dissociation of adsorbed SiBr2CH3 into adsorbed CH3 and SiBr2 on the Si-terminated C54 TiSi2(111) surface
functional: harmonic transition-state theory on r2SCAN+rVV10//rev-vdW-DF2
remark: the same calculation in rev-vdW-DF2 missed its lab check on barriers
decadic logarithm of the forward rate coefficient in s⁻¹ at 200 °C: 3.0
decadic logarithm of the forward rate coefficient in s⁻¹ at 300 °C: 4.7
decadic logarithm of the forward rate coefficient in s⁻¹ at 400 °C: 5.8
log10 of the reverse reaction rate per site in s⁻¹ at unit coverages and 300 °C: 7.2

the reaction Si2H6* → SiH3SiH2* + H* on Ru/Si-terminated CsCl-type RuSi(110)
functional: harmonic transition-state theory on optB88-vdW//rev-vdW-DF2
remark: the same calculation in rev-vdW-DF2 missed its lab check on barriers; an adsorbate has partly split; it probably has a faster way to split
decadic logarithm of the forward rate coefficient in s⁻¹ at 200 °C: 9.1
decadic logarithm of the forward rate coefficient in s⁻¹ at 300 °C: 10.0
decadic logarithm of the forward rate coefficient in s⁻¹ at 400 °C: 10.7

the reaction SiH3CH3* → SiH2CH3* + H* on Si-terminated ZrSi2(021) (axes c < a < b)
functional: harmonic transition-state theory on optB88-vdW//rev-vdW-DF2
remark: the same calculation in rev-vdW-DF2 missed its lab check on barriers; DFT didn't follow the whole path
decadic logarithm of the forward rate coefficient in s⁻¹ at 200 °C: 9.6
decadic logarithm of the forward rate coefficient in s⁻¹ at 300 °C: 10.1
decadic logarithm of the forward rate coefficient in s⁻¹ at 400 °C: 10.4
log10 of the reverse reaction rate per site in s⁻¹ at unit coverages and 300 °C: 0.0
log10 of the reaction probability per gas-surface collision at 300 °C: -1.4

surface step Mo(CH3)F5* + H* → MoF5* + CH4* on the (111) face of molybdenum
functional: harmonic transition-state theory on RPBE//rev-vdW-DF2
remark: a much lower path may exist; further bonds break past the saddle
log10 of the forward reaction rate per site in s⁻¹ at unit coverages and 200 °C: 0.5
log10 of the forward reaction rate per site in s⁻¹ at unit coverages and 300 °C: 2.6
log10 of the forward reaction rate per site in s⁻¹ at unit coverages and 400 °C: 4.1
log10 of the reverse reaction rate per site in s⁻¹ at unit coverages and 300 °C: -6.9

reaction Mo((CH3)3CN)(NH)* → Mo((CH3)3CN)N* + H* on Mo/N-terminated β-Mo2N(001)
functional: harmonic transition-state theory on optB88-vdW//rev-vdW-DF2
remark: the same calculation in rev-vdW-DF2 missed its lab check on barriers; the program warned about an electronic state
decadic logarithm of the forward rate coefficient in s⁻¹ at 200 °C: -1.5
decadic logarithm of the forward rate coefficient in s⁻¹ at 300 °C: 1.0
decadic logarithm of the forward rate coefficient in s⁻¹ at 400 °C: 2.8
log10 of the reverse reaction rate per site in s⁻¹ at unit coverages and 300 °C: 4.2

cleavage of CH2NC* into CH2* and CN* on δ-Ni2Si(100) terminated by Ni (axis convention b < a < c)
functional: harmonic transition-state theory on optB88-vdW//rev-vdW-DF2
remark: the same calculation in rev-vdW-DF2 missed its lab check on barriers
decadic logarithm of the forward rate coefficient in s⁻¹ at 200 °C: 4.8
decadic logarithm of the forward rate coefficient in s⁻¹ at 300 °C: 6.2
decadic logarithm of the forward rate coefficient in s⁻¹ at 400 °C: 7.1
log10 of the reverse reaction rate per site in s⁻¹ at unit coverages and 300 °C: 2.9

the reaction CH3CHCH* → CH3CCH* + H* on Si-terminated NbSi2(10-12)
functional: harmonic transition-state theory on RPBE//rev-vdW-DF2
decadic logarithm of the forward rate coefficient in s⁻¹ at 200 °C: 4.9
decadic logarithm of the forward rate coefficient in s⁻¹ at 300 °C: 6.2
decadic logarithm of the forward rate coefficient in s⁻¹ at 400 °C: 7.1
log10 of the reverse reaction rate per site in s⁻¹ at unit coverages and 300 °C: 5.6

the reaction MoF2* + H* → MoF* + HF* on Si-terminated Mo3Si(110)
functional: harmonic transition-state theory on optB88-vdW//rev-vdW-DF2
remark: the same calculation in rev-vdW-DF2 missed its lab check on barriers; the saddle is only one stage's, and another may be higher; DFT didn't follow the whole path
log10 of the forward reaction rate per site in s⁻¹ at unit coverages and 200 °C: 0.7
log10 of the forward reaction rate per site in s⁻¹ at unit coverages and 300 °C: 2.9
log10 of the forward reaction rate per site in s⁻¹ at unit coverages and 400 °C: 4.4
log10 of the reverse reaction rate per site in s⁻¹ at unit coverages and 300 °C: 6.8

reaction TaCp(CO)* → Ta(Cp)* + CO* on Al-terminated Al3Ta(110)
functional: harmonic transition-state theory on rev-vdW-DF2
remark: this method missed its lab check on barriers; a much lower path may exist; an earlier saddle may be higher
decadic logarithm of the forward rate coefficient in s⁻¹ at 200 °C: -4.4
decadic logarithm of the forward rate coefficient in s⁻¹ at 300 °C: -1.3
decadic logarithm of the forward rate coefficient in s⁻¹ at 400 °C: 0.9
log10 of the reverse reaction rate per site in s⁻¹ at unit coverages and 300 °C: 7.6

the reaction HF* → F* + H* on Rh(111)
functional: harmonic transition-state theory on r2SCAN+rVV10//rev-vdW-DF2
remark: the same calculation in rev-vdW-DF2 missed its lab check on barriers; the slab's lower magnetic state isn't used
decadic logarithm of the forward rate coefficient in s⁻¹ at 200 °C: 7.8
decadic logarithm of the forward rate coefficient in s⁻¹ at 300 °C: 8.5
decadic logarithm of the forward rate coefficient in s⁻¹ at 400 °C: 9.0
log10 of the reverse reaction rate per site in s⁻¹ at unit coverages and 300 °C: 5.6
log10 of the reaction probability per gas-surface collision at 300 °C: -2.8

the reaction CH2C(CH)O* + O* → CH2C(C)O* + OH* on Ru(0001)
functional: harmonic transition-state theory on r2SCAN+rVV10//rev-vdW-DF2
remark: the same calculation in rev-vdW-DF2 missed its lab check on barriers
log10 of the forward reaction rate per site in s⁻¹ at unit coverages and 200 °C: -3.1
log10 of the forward reaction rate per site in s⁻¹ at unit coverages and 300 °C: -0.2
log10 of the forward reaction rate per site in s⁻¹ at unit coverages and 400 °C: 1.8
log10 of the reverse reaction rate per site in s⁻¹ at unit coverages and 300 °C: 3.6

reaction between the adsorbates Ti(N(CH3)2)2Cl2 and AlH2 that leaves Ti(N(CH3)2)2Cl and AlH2Cl bound to the aluminum-terminated (110) face of Al3Ti
functional: harmonic transition-state theory on rev-vdW-DF2
remark: this method missed its lab check on barriers
log10 of the forward reaction rate per site in s⁻¹ at unit coverages and 200 °C: 7.5
log10 of the forward reaction rate per site in s⁻¹ at unit coverages and 300 °C: 8.5
log10 of the forward reaction rate per site in s⁻¹ at unit coverages and 400 °C: 9.2
log10 of the reverse reaction rate per site in s⁻¹ at unit coverages and 300 °C: 5.8

dissociation of adsorbed CH3C(CH3)NCCH3 into CH3C(CH2)NCCH3* and H* on Si-terminated CoSi2(111)
functional: harmonic transition-state theory on r2SCAN+rVV10//rev-vdW-DF2
remark: the same calculation in rev-vdW-DF2 missed its lab check on barriers
decadic logarithm of the forward rate coefficient in s⁻¹ at 200 °C: 4.7
decadic logarithm of the forward rate coefficient in s⁻¹ at 300 °C: 6.1
decadic logarithm of the forward rate coefficient in s⁻¹ at 400 °C: 7.1
log10 of the reverse reaction rate per site in s⁻¹ at unit coverages and 300 °C: 4.7

the reaction Ni(CH2CHCH)(Cp)* → Ni(Cp)* + CH2CHCH* on Al/Ni-terminated NiAl(110)
functional: harmonic transition-state theory on rev-vdW-DF2
remark: this method missed its lab check on barriers
decadic logarithm of the forward rate coefficient in s⁻¹ at 200 °C: 12.0
decadic logarithm of the forward rate coefficient in s⁻¹ at 300 °C: 12.1
decadic logarithm of the forward rate coefficient in s⁻¹ at 400 °C: 12.2
log10 of the reverse reaction rate per site in s⁻¹ at unit coverages and 300 °C: 9.7

splitting of SiBrN(CH3)2* into N(CH3)2* and SiBr* on the tetragonal WSi2(112) surface with silicon as the outermost layer
functional: harmonic transition-state theory on rev-vdW-DF2
remark: this method missed its lab check on barriers
decadic logarithm of the forward rate coefficient in s⁻¹ at 200 °C: 12.3
decadic logarithm of the forward rate coefficient in s⁻¹ at 300 °C: 12.5
decadic logarithm of the forward rate coefficient in s⁻¹ at 400 °C: 12.6
log10 of the reverse reaction rate per site in s⁻¹ at unit coverages and 300 °C: 10.7

the reaction SiH2F2* → SiHF2* + H* on Si-terminated tetragonal MoSi2(112)
functional: harmonic transition-state theory on r2SCAN+rVV10//rev-vdW-DF2
remark: the same calculation in rev-vdW-DF2 missed its lab check on barriers; the barrier may be too low, as DFT didn't follow the whole path
decadic logarithm of the forward rate coefficient in s⁻¹ at 200 °C: 8.3
decadic logarithm of the forward rate coefficient in s⁻¹ at 300 °C: 8.8
decadic logarithm of the forward rate coefficient in s⁻¹ at 400 °C: 9.2
log10 of the reverse reaction rate per site in s⁻¹ at unit coverages and 300 °C: -0.6
log10 of the reaction probability per gas-surface collision at 300 °C: -4.2